Calculated properties

compound; symmetry; theory; remark; ΔE_mix vs. C2/m Ti2ZrMoSe8 and C2/m Ti2ZrMoS8 [meV/atom]
Mo1 S2 Se6 Ti2 Zr1; C2, monoclinic; PET-OMat-S (machine-learned potential); doubtful: it includes the strain energy of another functional's geometry; -0.283